Simulation summary

1. potassium chromium fluoride KCr<sub>2</sub>F<sub>6</sub> (space group P-1, triclinic): r2SCAN+U enthalpy of formation -2.96 eV atom⁻¹
2. LaScSiO<sub>5</sub> (space group C2/c, monoclinic): PBE enthalpy of formation -3.28 eV atom⁻¹
3. aluminum niobium oxide AlNbO<sub>4</sub> (space group Cmcm, orthorhombic): PBE enthalpy of formation -2.69 eV atom⁻¹
4. YPtSn intermetallic (space group P6<sub>3</sub>mc, hexagonal): r2SCAN enthalpy of formation -1.11 eV atom⁻¹